According to DFT (r2SCAN), Sb at the La position in A-La₂O₃ (spin-polarized, total moment 0 μB at charge state +2 and 1 μB at charge state +1, not the lowest-energy structure but a metastable one at charge state +1) (remark: one charge is never the lowest (negative U); one vibration describes it poorly; from an extrapolated curve; such values missed their lab check) has a Huang-Rhys parameter for charge state +1, from the relaxed geometry of charge state +2 of 66. According to r2SCAN-D4//ωB97X-D3(BJ), the gas-phase dissociative electron attachment e⁻ + WCl5(NiPr2) → WCl5 + NiPr2⁻ (remark: not checked against measurements) has a 0 K thermochemical limit for the reaction of 1.26 eV. According to hybrid DFT (HSE06), Mo at the Zr position in monoclinic ZrO₂ (P2₁/c, monoclinic) (ground-state configuration in each charge state) (remark: the supercell may bias an open shell's anisotropy; not checked against measurements) has a lowest principal elastic dipole moment at charge 0 (positive sign: defect expands the lattice) of -6.2 eV, a median of the three elastic dipole tensor eigenvalues for the defect with charge 0 (positive when the crystal tends to expand) of -5.7 eV and a maximum eigenvalue of the elastic dipole tensor P_ij for q = 0 (positive = expansive) of -3.2 eV. According to TASK, an As vacancy near the interface of pseudomorphic In₀.₅Ga₀.₅As on InP(001) (depth in In₀.₅Ga₀.₅As = 0.8 Å relative to interface 1, first-shell neighbours 1×Ga, 3×In) (remark: one site in one model; not converged with the cell's size; the same calculation in HSE06 missed its lab check) has a spacing of the (q/q−1) and (q+1/q) charge transition levels, U_eff = ε(q/q−1) − ε(q+1/q), at q = -1 of 0.68 eV and a spacing of the (q/q−1) and (q+1/q) charge transition levels, U_eff = ε(q/q−1) − ε(q+1/q), at q = -2 of 0.06 eV. At the DD-r2SCAN + one-dimensional multiphonon theory with HSE06 coupling level, Sc at the Ga position complexed with Li at the Ga position in GaN (M_tot = 2 μ_B at q = 0, M_tot = 1 μ_B at q = -1) (remark: the spin is unsure; from an extrapolated curve; near or past the s-wave limit, so it only shows fast capture; such values missed their lab check badly, and real capture can be far faster) shows a hole-capture cross section of the -1 charge state at 300 K, direct multiphonon process of 1.3e-13 cm². At the G0W0@ωB97X-D3(BJ)//ωB97X-D3(BJ) level, gaseous GaMe(dmae) (name: (2-dimethylaminoethoxo)(methyl)gallium) (remark: not checked against measurements) shows a binding energy of occupied level 13, counted from the highest, with levels of like energy grouped of 13.5 eV, a binding energy of occupied level 14, counted from the highest, with levels of like energy grouped of 14.0 eV, a binding energy of occupied level 15, counted from the highest, with levels of like energy grouped of 14.3 eV, a binding energy of occupied level 16, counted from the highest, with levels of like energy grouped of 14.8 eV, a binding energy of occupied level 17, counted from the highest, with levels of like energy grouped of 14.9 eV and a binding energy of occupied level 18, counted from the highest, with levels of like energy grouped of 15.4 eV. According to DD-PBE0 on r2SCAN geometries, an added tin atom in amorphous silicon oxycarbide with 9% C and no H (+1 charge state, Fermi level at the middle of the gap, averaged over supercells using the most stable site in each) (remark: not checked against measurements; the glass is a bond-switching model; the glass settled further in some cells) has a solution energy with a gas-phase Sn atom as reference of -1.02 eV. According to DFT (r2SCAN), an O atom (bonded to 1 In, 2 Ga and 1 Zn; 2.70 Å from the defect) at an O vacancy with one H 6.0 Å away (charge -1; as H on metal; the missing O was bonded to 1 In and 2 Ga; the metals nearest to the vacant site are In at 2.0 Å, Zn at 2.3 Å, Ga at 2.5 Å, Ga at 3.0 Å and In at 3.1 Å) in amorphous InGaZnO_x (In/Ga/Zn molar ratio 2/3/1) (remark: not checked against measurements; a learned potential made the glass; it may ionize in a larger cell; metals trap two of the electrons, and in HSE06 such forms are almost never as stable as charge +1; without the cell's charged background, about 0.2 eV higher per unit of positive charge; with the core hole its sign may differ) has an initial-state O 1s binding energy relative to the average for oxygen in the defect-free film of 0.02 eV and a change in the atom's initial-state O 1s binding energy on introducing the defect of 0.01 eV. At the r2SCAN on HSE06 geometries level, Pd at the Al position in AlN (charge -2, spin 1/2, about Cs symmetry, nucleus: Al with 4 N at 1.81 to 1.91 Å, 3.2 Å from the atom with the most spin) shows a ²⁷Al nuclear quadrupole coupling constant (NQCC) of -6.20 MHz and a spin density integrated over the atom's Voronoi cell of 0.002 electrons. According to HISS, an oxygen vacancy (V_O) in the vicinity of the β-Ga₂O₃(-201)/amorphous SiO₂ interface (5.1 Å into the amorphous SiO2 from interface 1, total charge +1, reaction: Si-H-Si → Si-Si + H on a nearby anion) (remark: one path at one site in one model; the products have a lower arrangement; not checked against measurements) has a back-reaction barrier, E_b,rev of 1.91 eV and a ΔE_rxn of 0.76 eV. According to TASK on r2SCAN+rVV10 geometries, a short-circuited Pt(111)/wurtzite Al₀.₆₇Sc₀.₃₃N(0001)/Pt(111) capacitor (8 cation planes, ordered alloy with zigzag chains of the minority cation, fcc Pt strained to the film, abrupt single-domain model, first metal plane of the top electrode replaced by Ru, polarization pointing away from the top interface) (remark: not checked against measurements; an electrode reconstructed) has a normal component of the electric field within the film (negative if directed against the polarisation) of 4.2 MV/cm. According to r2SCAN+rVV10 with HSE06 band edges, Cd at the Sb position in antimonselite (Sb₂Se₃) (Wyckoff position 4c, coordinated by 6 Se at an average distance of 2.95 Å) (remark: this method missed its lab check) has an E(-/+) - E_VBM of 0.31 eV and an E_CBM - E(-/+) of 1.10 eV. At the HSE06 on r2SCAN geometries level, a Zn atom (bonded to 5 O; 3.31 Å from the defect) at an O vacancy holding one H (charge -1; as H on metal; the missing O was bonded to 3 In; nearest metals In at 1.7 Å, In at 2.3 Å, In at 2.5 Å, In at 3.0 Å and In at 3.0 Å) in amorphous In-Zn oxide (In:Zn = 2:1) (remark: such values missed their lab check; a learned potential made the glass; the structure isn't a minimum in HSE06; it may ionize in a larger cell; metals trap two of the electrons, and in HSE06 such forms are almost never as stable as charge +1) shows a C_Q(⁶⁷Zn) of -19.9 MHz. At the HISS level, N on O's site near the interface of amorphous Al2O3 on amorphous InGa3Zn2O8 (0.2 Å into the amorphous InGa3Zn2O8 from interface 1) (remark: one site in one model; a metastable level in HSE06; the same calculation in HSE06 missed its lab check) shows a (+1/0) charge transition level above the VBM of amorphous InGa₃Zn₂O₈ of 2.67 eV. According to harmonic transition-state theory on RPBE//rev-vdW-DF2, the cleavage of AlHCl₂* into AlCl₂* and H* on the Al/Cu-terminated (101) surface of θ-phase CuAl₂ has a base-10 logarithm of the forward reaction rate constant in s⁻¹ at 200 °C of 12.7, a base-10 logarithm of the forward reaction rate constant in s⁻¹ at 300 °C of 12.8, a base-10 logarithm of the forward reaction rate constant in s⁻¹ at 400 °C of 13.0, a base-10 logarithm of the per-site reverse rate constant in s⁻¹ at 300 °C and unit coverages of 10.4 and a log10 γ at 300 °C, γ = reaction probability per gas-surface collision of 0.0. According to DFT (r2SCAN), an O atom (neighbours Ga at 1.82 Å (which has 4 O), Ga at 1.83 Å (4 O), In at 2.32 Å (5 O); 3.37 Å from the defect) at an O vacancy holding one H (charge +1; as H on metal; the missing O was bonded to 1 In and 2 Ga; nearest metals Ga at 1.9 Å, In at 2.2 Å, Ga at 2.3 Å, Ga at 3.1 Å and Ga at 3.7 Å) in amorphous indium gallium oxide with an atomic In:Ga ratio of 1:2 (remark: not checked against measurements; a learned potential made the glass; without the cell's charged background, about 0.2 eV higher per unit of positive charge; with the core hole its sign may differ) has an initial-state O 1s binding energy relative to the average for oxygen in the defect-free film of 0.14 eV and a change in the atom's initial-state O 1s binding energy on introducing the defect of 0.45 eV. According to optB88-vdW//rev-vdW-DF2, NH₃* on Ir(211) at an EtCp precoverage of 1.6 nm⁻² (supercell area of 1.82 nm²) (remark: the same calculation in rev-vdW-DF2 missed its lab check on clean surfaces) has an energy of adsorption (negative = exothermic) of -1.12 eV. At the one-shot HSE06 on r2SCAN+rVV10 orbitals and geometries level, a free-standing (010) film of 6 cation layers cut from polar orthorhombic (Pca21) HfO2 (polar axis c, with 1 HF taken up on each face per 26 Å² cell) (remark: not checked against measurements; the bare film is only metastable) shows a total-energy change on adsorption per HF added to the pristine slab (negative if stabilizing) of -2.314 eV. According to LC-ωPBE-D3(BJ)/SMD//B3LYP-D4, the cleavage of the Si–H bond in Si(SiH₃)₃-H (Si cluster model) by aqueous HF₂⁻ (microsolvated by 6 extra waters, 1 mol/L etchant, associative route) (remark: this method missed its lab check) has a Gibbs energy of activation at 25 °C taken as the largest increase from the reactants or any preceding minimum of 100.9 kJ mol⁻¹ and a decadic logarithm of the Eyring–Polanyi rate per bond in s⁻¹ at 25 °C with etchant at 1 mol dm⁻³ of -4.9. According to DFT (r2SCAN), Au at the Mo Σ3 (112) symmetric tilt GB with [1-10] tilt axis (bcc) (area per solute atom of 0.73 nm²) (remark: not checked against measurements) has a surface segregation energy from a substitutional site in bulk Mo, solute left at its as-cleaved site (negative if bound) of -1.85 eV. At the HISS level, interstitial H near the interface of SiO2 on 4H-SiC(11-20) (6.8 Å into the 4H-SiC from interface 1, bonded to 1 C + 1 Si at charge +1, bonded to 4 Si at charge -1) (remark: one site in one model; shallow levels aren't counted; its depth differs with its charge) shows a trap charge state in equilibrium with E_F at E_v of 4H-SiC of 1 e and a q at E_F = E_CBM (4H-SiC) of -1 e. At the r2SCAN with HSE06 band edges level, interstitial Pt in zinc-blende AlP (F-43m) (in the growth that favours it most, with chemical potentials relative to the elements of -1.29 eV for Pt) (remark: a lower state may be missing; the defect may not keep this charge in a larger cell; an unsure finite-size correction; not checked against measurements) shows a formation energy in the +3 charge state with the Fermi level at the valence band maximum of 2.25 eV. At the DFT-PBEsol level, Pca2₁ Hf₀.₅Zr₀.₅O₂ with 6.25% Er on cation sites, compensated by vacancies on 1.56% of O sites ((111) film, 0% biaxial strain, Hf₁₅Zr₁₅Er₂O₆₃ SQS cell, homogeneous polarization switching via Pbcm with O crossing the cation planes) (remark: not checked against measurements) shows a ferroelectric switching energy barrier of 150.8 meV per formula unit, an energy difference between the reversed and initial states at fixed dopant positions of 3.1 meV per formula unit and a half the switched polarization along c of 66.3 μC cm⁻². According to transition-state theory with Eckart tunneling on ωB97M-V//ωB97X-D3(BJ), the protolytic elimination of HCl from VOCl₃ + HCOOH to form VO(HCOO)Cl₂ in the gas phase (remark: this method missed its lab check on rates) has a log₁₀ reaction probability per collision (100 °C, high-pressure limit) of -9.6, a log₁₀ reaction probability per collision (200 °C, high-pressure limit) of -8.7, a log₁₀ reaction probability per collision (300 °C, high-pressure limit) of -8.1 and a log₁₀ reaction probability per collision (400 °C, high-pressure limit) of -7.6.